First-principles data

PET-OMat-S (machine-learned potential) gives hexagonal NiSe (P63/mmc) a formation energy from the elements of -0.23 eV/atom. In experiments on NiSe (phase not stated), the formation enthalpy is -74.9 kJ/mol (298 K).
MACE-MPA-0 (machine-learned potential) gives NiAuMgZn (P4/mmm) (periodic 1/1 multilayer) a second-order elastic constant C44 of 64.61 GPa.
SevenNet-l3i5 (machine-learned potential) gives Zr2N (P42/mnm) a formation energy from the elements of -1.25 eV/atom.
PBE+D3(BJ) gives a two-dimensional structure of InAlO3 (remark: doubtful) a CBM depth below vacuum of 7.17 eV.
PBE gives Fe2SeTe (P-6m2) a length of lattice vector a of 4.000 Å, a lattice constant c of 5.057 Å, a theoretical density of 7.542 g/cm³, a mean NN distance of 2.521 Å and an average distance between Fe and its 8 nearest neighbours of 2.607 Å.
PBE gives ordered Sn0.25Si0.75 (P3m1) a V/N of 24.0 Å3/atom.
RPBE predicts that ordered In0.5Al0.25Ga0.25P0.5As0.5 (Pm) (periodic 1/1 multilayer) has a hole effective mass mh* harmonically averaged over directions of 0.107 m_e.
PBEsol gives A-type Sc2O3 a length of lattice vector a of 3.362 Å, a lattice constant c of 5.550 Å, a theoretical density of 4.215 g/cm³, a mean NN distance of 2.097 Å and an average distance between Sc and its 7 nearest neighbours of 2.205 Å. Experiment gives Sc2O3 (cubic, Ia-3) a density of 3.86 g/cm³ (293 K).